[transition-state theory on r²SCAN+rVV10] otherwise clean Si(001)-2×1, with its top layer of Ge, reaction In(CH3)2* → InCH3* + CH3* (decomposition of an adsorbed fragment; the group's CH3 moves to a surface Ge atom that is three or more bonds from its site, and its In atom bonds to a surface Ge atom that is two bonds from its site) at the two atoms of one dimer (Ge-In(CH3)2 and Ge-CH3), 2.36 nm² cell (remark: this method missed its lab check on barriers; a state with two lone dangling bonds may have a lower, spin-polarized form): log10[k(400 °C)/s⁻¹] = 11.7, log10[k(600 °C)/s⁻¹] = 11.9, log10[k(800 °C)/s⁻¹] = 12.0, log10[k(1000 °C)/s⁻¹] = 12.1
[transition-state theory on r²SCAN+rVV10] Si(100)-(2×1), with one H on each dimer atom, reaction Si-H* + MoO2Cl2 → Si-Cl* + MoHO2Cl (ligand's swap with surface hydrogen), 1.18 nm² cell (remark: not checked against measurements): common logarithm of the rate constant in s⁻¹ for the adsorbed reactant to cross the barrier at 300 °C = 3.5, common logarithm of the rate constant in s⁻¹ for the adsorbed reactant to cross the barrier at 400 °C = 4.8
[transition-state theory on rev-vdW-DF2//r²SCAN+rVV10] a-Si₃N₄ surface model with 4.3 NH₂ sites and 4.3 NH sites per nm², etch step (*N)3Si(NH2) + HF(g) + H2O(g) → (*N)2SiF(NH2) + *NH + H2O(g) (HF breaking the Si-N back bond, with H2O as the proton's relay), at the Si that starts bonded to N at 1.73, N at 1.73, N at 1.79 and N at 1.79 Å, whose 1.79 Å bond breaks, 1.16 nm² cell (remark: r2SCAN+rVV10 missed its lab check on barriers; a higher saddle may lie on the way; a lower path may exist; its edge-sharing tetrahedra may be unusually reactive; one patch of a glass that a learned potential made; one site of one small amorphous model; the surface is metastable, as it has a lower form): log10 of the rate constant in s⁻¹ for passage from the adsorbed state through the TS at 25 °C = -8.9, log10 of the rate constant in s⁻¹ for passage from the adsorbed state through the TS at 250 °C = 0.6, log10 of the rate constant in s⁻¹ for passage from the adsorbed state through the TS at 600 °C = 5.8
[transition-state theory on ωB97M-V//r²SCAN+rVV10] α-cristobalite SiO₂(101) surface with a single-silanol density of 4.9 nm⁻², reaction O-H* + O-AlCl2* → (O)2AlCl* + HCl (later ligand exchange; following O-H* + AlCl3 → O-AlCl2* + HCl; the grafted Al is bonded to one O and one OH of the surface), 1.63 nm² cell (remark: r2SCAN+rVV10 missed its lab check on barriers; a lower path may exist; the products lie above the transition state): log10[k(100 °C)/s⁻¹] = -3.1, log10[k(200 °C)/s⁻¹] = 0.3, log10[k(300 °C)/s⁻¹] = 2.6, log10[k(400 °C)/s⁻¹] = 4.2
[transition-state theory on rev-vdW-DF2//r²SCAN+rVV10] H-passivated Si(001)-2×1, except at the reaction site, with a single C atom in the closest non-bonded top-layer site of the same type, reaction SiH2Cl2(g) → SiH2Cl* + Cl* (dissociative adsorption) at the two atoms of one dimer (bare Si and bare Si), 2.36 nm² cell (remark: r2SCAN+rVV10 missed its lab check on barriers): common logarithm of the rate constant in s⁻¹ for the adsorbed reactant to cross the barrier at 800 °C = 11.0, common logarithm of the rate constant in s⁻¹ for the adsorbed reactant to cross the barrier at 1000 °C = 11.1
[transition-state theory on rev-vdW-DF2//r²SCAN+rVV10] F-terminated α-Al₂O₃(0001) (15.3 F/nm²), ligand transfer F* + Al(CH3)3 → CH3* + AlF(CH3)2, which hands CH3 to a top Al atom (originally bonded to 3 O and 3 F), 1.37 nm² cell (remark: r2SCAN+rVV10 missed its lab check on barriers; a surface atom is also pulled from its site; the products lie above the transition state): lg(k/s⁻¹) at 150 °C, reactant already adsorbed = -3.5, lg(k/s⁻¹) at 250 °C, reactant already adsorbed = -0.3, lg(k/s⁻¹) at 350 °C, reactant already adsorbed = 1.9
[transition-state theory on RPBE//r²SCAN+rVV10] H-covered GaN(0001) surface, reaction H* + H* → H2(g) (recombinative desorption) at two neighbouring top atoms (B-H and Ga-H), H on three top atoms in four, 1.05 nm² cell (remark: r2SCAN+rVV10 missed its lab check on barriers): log10[k(700 °C)/s⁻¹] = 4.3, log10[k(900 °C)/s⁻¹] = 5.9, log10[k(1100 °C)/s⁻¹] = 7.0
[transition-state theory on HSE06-D3(BJ)//r²SCAN+rVV10] Ge(110), with one H on each top Ge atom, etch step (*Ge)(*GeH)2GeH + HF(g) + NH3(g) → (*Ge)(*GeH)2GeF + H2(g) + NH3(g) (HF replacing H, with NH3 as the proton's relay), 1.36 nm² cell (remark: r2SCAN+rVV10 missed its lab check on barriers): log10 of the rate constant in s⁻¹ for passage from the adsorbed state through the TS at 25 °C = -12.6, log10 of the rate constant in s⁻¹ for passage from the adsorbed state through the TS at 250 °C = -2.2, log10 of the rate constant in s⁻¹ for passage from the adsorbed state through the TS at 600 °C = 3.3
[transition-state theory on HSE06-D3(BJ)//r²SCAN+rVV10] clean InN (101̄0) facet, reaction Ga (adatom) + In (top layer) → Ga (top layer) + In (adatom) (an adatom's exchange into the top layer), 1.61 nm² cell (remark: not checked against measurements; its electronic state is in doubt): log10[k(400 °C)/s⁻¹] = 3.5, log10[k(550 °C)/s⁻¹] = 5.0, log10[k(700 °C)/s⁻¹] = 6.1
[transition-state theory on r²SCAN+rVV10] H:InP(001)-2×2, reaction Ga(C2H5)3(g) + H* → Ga(C2H5)2* + C2H6(g) (exchange with a surface group; the molecule's C atom bonds to the surface group's H atom, and the rest of the molecule stays on the surface) at a surface P atom, one H on each dimer, 1.39 nm² cell (remark: not checked against measurements): common logarithm of the rate constant in s⁻¹ for the adsorbed reactant to cross the barrier at 400 °C = 6.1, common logarithm of the rate constant in s⁻¹ for the adsorbed reactant to cross the barrier at 550 °C = 7.3, common logarithm of the rate constant in s⁻¹ for the adsorbed reactant to cross the barrier at 700 °C = 8.1
[transition-state theory on HSE06-D3(BJ)//r²SCAN+rVV10] amorphous InGaZnO₄ with 6.9 OH/nm², reaction O-AlCl2* + H2O → O-AlCl(OH)* + HCl (co-reactant's ligand exchange; following O-H* + AlCl3 → O-AlCl2* + HCl; the grafted Al is bonded to one O and one OH of the surface), 1.16 nm² cell (remark: r2SCAN+rVV10 missed its lab check on barriers; a higher saddle may lie on the way; one patch of a glass that a learned potential made; the barrier may be largely the molecule's release from another site; the products lie above the transition state): common logarithm of the rate constant in s⁻¹ for the adsorbed reactant to cross the barrier at 300 °C = 5.1, common logarithm of the rate constant in s⁻¹ for the adsorbed reactant to cross the barrier at 400 °C = 6.2
[transition-state theory on rev-vdW-DF2//r²SCAN+rVV10] hydroxylated bixbyite In2O3(111), with 3.4 bridging OH per nm², reaction O-H* + O-InMe2* → (O)2InMe* + CH4 (later ligand exchange; following O-H* + InMe3 → O-InMe2* + CH4; the grafted In is bonded to one O and one OH of the surface), 1.78 nm² cell (remark: r2SCAN+rVV10 missed its lab check on barriers; a lower path may exist): log10[k(100 °C)/s⁻¹] = -3.0, log10[k(200 °C)/s⁻¹] = 0.4, log10[k(300 °C)/s⁻¹] = 2.6, log10[k(400 °C)/s⁻¹] = 4.2
[transition-state theory on rev-vdW-DF2//r²SCAN+rVV10] Mo(110) with 3.6 F per nm² on its terrace, etch step *MoO2F + *F → MoO2F2(g) (the Mo is an adatom, and takes F from the terrace), 1.12 nm² cell (remark: not checked against measurements; the products lie above the transition state): log10 of the first-order rate constant for the step from the initial state, in s⁻¹, at 25 °C = 2.0, log10 of the first-order rate constant for the step from the initial state, in s⁻¹, at 250 °C = 6.6, log10 of the first-order rate constant for the step from the initial state, in s⁻¹, at 600 °C = 9.1
[transition-state theory on r²SCAN+rVV10] GaN(10-10), with one NH2 on each top Ga and one H on each top N, reaction N-H* + GaMe3 → N-GaMe2* + CH4 (first ligand exchange), 0.99 nm² cell (remark: this method missed its lab check on barriers; a higher saddle may lie on the way): common logarithm of the rate constant in s⁻¹ for the adsorbed reactant to cross the barrier at 100 °C = -4.9, common logarithm of the rate constant in s⁻¹ for the adsorbed reactant to cross the barrier at 200 °C = -1.2, common logarithm of the rate constant in s⁻¹ for the adsorbed reactant to cross the barrier at 300 °C = 1.2, common logarithm of the rate constant in s⁻¹ for the adsorbed reactant to cross the barrier at 400 °C = 2.9
[transition-state theory on r²SCAN+rVV10] clean GaAs(110), reaction Si (adatom) + Ga (top layer) → Si (top layer) + Ga (adatom) (an adatom's exchange into the top layer), 1.35 nm² cell (remark: not checked against measurements): log10[k(400 °C)/s⁻¹] = 6.5, log10[k(550 °C)/s⁻¹] = 7.7, log10[k(700 °C)/s⁻¹] = 8.5
[transition-state theory on r²SCAN+rVV10] pristine monoclinic ZrO₂(1̄11), etch step *Zr + *OH + HCl(g) → *Zr-Cl + H2O(g) (HCl turning OH into H2O; once the site has reacted with 1 HCl), 1.33 nm² cell (remark: not checked against measurements; the products lie above the transition state): lg(k/s⁻¹) at 25 °C, reactant already adsorbed = 11.6, lg(k/s⁻¹) at 250 °C, reactant already adsorbed = 11.9, lg(k/s⁻¹) at 600 °C, reactant already adsorbed = 12.2
[transition-state theory on rev-vdW-DF2//r²SCAN+rVV10] AlN(101̄0) fully covered by NH₂ on the top Al sites and H on the top N sites, one per site, reaction N-H* + N-AlCl2* → (N)2AlCl* + HCl (later ligand exchange; following N-H* + AlCl3 → N-AlCl2* + HCl; the grafted Al is bonded to one N and two NH2 of the surface), 0.93 nm² cell (remark: r2SCAN+rVV10 missed its lab check on barriers; may be largely strain; other bonds change too; the products lie above the transition state; the saddle may be that of another motion): log10[k(100 °C)/s⁻¹] = -10.5, log10[k(200 °C)/s⁻¹] = -5.5, log10[k(300 °C)/s⁻¹] = -2.2, log10[k(400 °C)/s⁻¹] = 0.1
[transition-state theory on ωB97M-V//r²SCAN+rVV10] H-covered GaN(0001), with one Si atom in the nearest like top site that isn't bonded to the site, reaction H* + H* → H2(g) (recombinative desorption) at two neighbouring top atoms (Ga-H and Ga-H), H on three top atoms in four, 1.05 nm² cell (remark: r2SCAN+rVV10 missed its lab check on barriers; the products lie above the transition state): log10[k(700 °C)/s⁻¹] = 1.8, log10[k(900 °C)/s⁻¹] = 3.8, log10[k(1100 °C)/s⁻¹] = 5.2
[transition-state theory on r²SCAN+rVV10] clean GaN(101̄0) with one Al atom substituted at the nearest same-type surface site not bonded to the reaction site, reaction NH3(g) → NH2* + H* (dissociative adsorption; NH2 goes to the Ga atom and H to the N atom) at two bonded surface atoms (bare Ga and bare N), 1.32 nm² cell (remark: this method missed its lab check on barriers; a higher saddle may lie on the way; the adsorbed state is at another site): common logarithm of the rate constant in s⁻¹ for the adsorbed reactant to cross the barrier at 700 °C = 7.6, common logarithm of the rate constant in s⁻¹ for the adsorbed reactant to cross the barrier at 900 °C = 8.6, common logarithm of the rate constant in s⁻¹ for the adsorbed reactant to cross the barrier at 1100 °C = 9.3
[transition-state theory on RPBE//r²SCAN+rVV10] hydrogen-covered silicon (001)-2×1 surface with a single subsurface antimony atom immediately under the reacting site, reaction H* + H* → H2(g) (recombinative desorption) at the two atoms of one dimer (Si-H and Si-H), 2.36 nm² cell (remark: r2SCAN+rVV10 missed its lab check on barriers; its electronic state is in doubt): log10[k(400 °C)/s⁻¹] = -1.1, log10[k(600 °C)/s⁻¹] = 2.4, log10[k(800 °C)/s⁻¹] = 4.5, log10[k(1000 °C)/s⁻¹] = 6.0
[transition-state theory on rev-vdW-DF2//r²SCAN+rVV10] NiAl(110) with 6.5 Cl per nm² on its terrace, etch step *NiCl + *Cl → NiCl2(g) (the Ni is an adatom, and takes Cl from the terrace), 0.92 nm² cell (remark: not checked against measurements; the products lie above the transition state): lg(k/s⁻¹) for passage over the barrier at 25 °C = 9.5, lg(k/s⁻¹) for passage over the barrier at 250 °C = 10.8, lg(k/s⁻¹) for passage over the barrier at 600 °C = 11.5
[transition-state theory on r²SCAN+rVV10] clean GaSb(110), reaction N (adatom) + Sb (top layer) → N (top layer) + Sb (adatom) (an adatom's exchange into the top layer), 1.58 nm² cell (remark: not checked against measurements; other bonds change too): log10[k(400 °C)/s⁻¹] = 8.2, log10[k(550 °C)/s⁻¹] = 8.9, log10[k(700 °C)/s⁻¹] = 9.4
[transition-state theory on HSE06-D3(BJ)//r²SCAN+rVV10] otherwise H-covered Si(001)-2×1, with one Sn atom in the nearest like top site that isn't bonded to the site, reaction SiHCl3(g) → SiHCl2* + Cl* (dissociative adsorption) at the two atoms of one dimer (bare Si and bare Si), 2.36 nm² cell (remark: r2SCAN+rVV10 missed its lab check on barriers): common logarithm of the rate constant in s⁻¹ for the adsorbed reactant to cross the barrier at 800 °C = 11.2, common logarithm of the rate constant in s⁻¹ for the adsorbed reactant to cross the barrier at 1000 °C = 11.3
[transition-state theory on HSE06-D3(BJ)//r²SCAN+rVV10] hydroxylated monoclinic HfO2(001), with 7.6 bridging OH per nm², reaction O-H* + AlMe2(OiPr) → O-AlMe(OiPr)* + CH4 (first ligand exchange), 1.06 nm² cell (remark: r2SCAN+rVV10 missed its lab check on barriers): lg(k/s⁻¹) for passage over the barrier from the adsorbed state at 100 °C = 3.4, lg(k/s⁻¹) for passage over the barrier from the adsorbed state at 200 °C = 5.5, lg(k/s⁻¹) for passage over the barrier from the adsorbed state at 300 °C = 6.9, lg(k/s⁻¹) for passage over the barrier from the adsorbed state at 400 °C = 7.8